cubic aluminium [Fm-3m, cubic], Sn randomly substituted for Al, 5.8 per 100 lattice sites by LDA on PBEsol geometries → density of states at the Fermi level 0.42 states/(eV atom)
CF3 adsorbed on Si(111)-(1×1)-H with monolayer H termination of the top Si atoms, coverage 0.87 per nm², reacted: CHF3 (with H from the surface, unbound) by rev-vdW-DF2//r2SCAN+rVV10 (remark: not checked against measurements; other products may be lower) → reactive adsorption energy E_ads vs. gas-phase adsorbate (more negative = stronger binding) -1.34 eV
(101)-oriented alpha-cristobalite SiO2 with a silanol number of 4.9 OH/nm2 (all single silanols), reaction Sn-O-H* + ZnEt2 → Sn-O-ZnEt* + C2H6 (next cycle's ligand exchange; following O-H* + SnCl4 → O-SnCl3* + HCl and then O-SnCl3* + H2O → O-SnCl2(OH)* + HCl and then O-SnCl2(OH)* + H2O → O-SnCl(OH)2* + HCl and then O-SnCl(OH)2* + H2O → O-Sn(OH)3* + HCl; the grafted Sn is bonded to one O and one OH of the surface), 1.63 nm² cell by transition-state theory on rev-vdW-DF2//r2SCAN+rVV10 (remark: r2SCAN+rVV10 missed its lab check on barriers; the starting surface has a lower form) → log10 k for the surface reaction of the adsorbed reactant (k in s⁻¹, 300 °C) 8.3, log10 k for the surface reaction of the adsorbed reactant (k in s⁻¹, 400 °C) 9.0
Cr at the Σ11 (113)[1-10] symmetric tilt grain boundary in fcc Cu, one solute atom per 0.85 nm² by r2SCAN (remark: only its sign was checked against measurements) → change in Griffith work of interfacial separation per solute atom (Rice-Wang, negative if embrittling), solute at the energetically preferred site on either fracture surface -0.02 eV, W_sep(segregated) − W_sep(clean), solute at the lowest-energy site on either fracture surface 0.00 J/m2
TiF4* dissociation to TiF3* + F* on the (110) face of Al-terminated Al3Ti carrying 7.1 CH3 per nm², 1.4 nm² cell by RPBE//rev-vdW-DF2 (remark: the surface itself rearranges; the layer rearranges into a lower form than its reference; an adsorbed state may be short-lived; the layer has a lower arrangement that the search missed; counts from the reactant's rearranged layer; the top may be too high, as its layer is in a higher form than the reactant's; the search may have missed a lower arrangement of the layer; the layer is metastable; the reactant is unbound in this method, so this means little) → forward activation barrier from the adsorbed reactant 1.27 eV
gas-phase formation of Ta(CH3)Cl2F2 and CH4 from Ta(CH3)2Cl2F and HF by protonolysis by ωB97X-D3(BJ) → activation entropy at 298 K and 1 bar relative to the separated reactants on the singlet surface -147.2 J/(mol K), ΔZPE‡ (singlet, relative to separated reactants) 1.6 kJ mol⁻¹
amorphous indium zinc oxide with an atomic In:Zn ratio of 5:1, In atom (bonded to 6 O; 3.39 Å from the defect) at interstitial H (charge -1; as H on metal; nearest metals Zn at 1.7 Å, In at 1.9 Å, In at 2.3 Å, In at 3.1 Å and In at 3.4 Å) by HSE06 on r2SCAN geometries (remark: such values missed their lab check, which had only other elements; a learned potential made the glass; usually not the lowest form at this charge) → C_Q (e²qQ/h) of ¹¹⁵In -281 MHz
Ca-Ti co-doped h-BN-like AlN (8.33% Ca, 8.33% Ti of cation sites), constrained to be planar, clamped to the wurtzite phase's (0001) plane at +1% biaxial strain, one quasi-random Al40Ca4Ti4N48 cell by HSE06 on r2SCAN+rVV10 geometries (remark: not checked against measurements) → valence band maximum relative to that of the wurtzite film, aligned at the anions 0.84 eV, anion-aligned CBM shift from the wurtzite film 0.03 eV
hexagonal lanthanum(III) oxide [P-3m1, trigonal], Ge_{La}, charge 0, spin 1/2, about C3v symmetry, nucleus: Ge with 4 O at 1.89 to 1.93 Å, part of the defect and with the most spin by HSE06 (remark: this charge is never the stable one) → CQ(⁷³Ge) 23.1 MHz, quadrupolar asymmetry parameter ηQ 0.00, net unpaired spin inside the atomic Voronoi polyhedron 0.436 electrons, s-orbital spin population in the atom's PAW sphere 0.196 electrons, p contribution to the site's PAW-sphere spin magnetisation 0.084 electrons, integrated d spin density inside the atomic PAW sphere 0.009 electrons
gaseous BF(OH), name: fluoro(hydroxo)boron by binary-encounter-Bethe (BEB) theory on G0W0 levels//ωB97X-D3(BJ) (remark: not checked against measurements) → Maxwellian electron-impact ionization rate coefficient at Te = 2 eV 8.4e-17 m³/s, Maxwellian electron-impact ionization rate coefficient at Te = 3 eV 6.5e-16 m³/s, Maxwellian electron-impact ionization rate coefficient at Te = 5 eV 4.4e-15 m³/s, Maxwellian electron-impact ionization rate coefficient at Te = 10 eV 2.6e-14 m³/s
CoH(PF3)(ads) → Co(PF3)(ads) + H(ads) on CoSi2(110) with mixed Co/Si termination by optB88-vdW//rev-vdW-DF2 (remark: this method puts whole depositions too far uphill) → reaction energy at infinite separation of the adsorbed species -0.69 eV
the reaction Si3H8* → SiH3SiH2SiH2* + H* on Si-terminated tetragonal WSi2(112) precovered with 4.0 N(CH3)2 per nm², 1.24 nm² cell by rev-vdW-DF2 (remark: this method missed its lab check on clean surfaces' barriers) → forward activation barrier from the adsorbed reactant 0.74 eV, activation energy of the reverse reaction from the separately adsorbed products 1.36 eV, ETS relative to the gas-phase reactant 0.31 eV, ΔΔE_TS (covered − clean, each vs. gas phase) 0.60 eV